Calculated properties

At the HSE06 level, a (001) film of Co5 Ni2 (about 11 Å thick ({210} on the underlying cubic axes), with Cu for the outermost Co) (remark: doubtful: the run may have ended in a false, metastable or unconverged electronic or spin state) shows a work function φ of 4.49 eV.

According to PBEsol, a (100) slab of monoclinic Ge1 Si3 Ti1 Zr1 (space group C2, #5) (6.5 Å film) has a work function φ of 4.15 eV.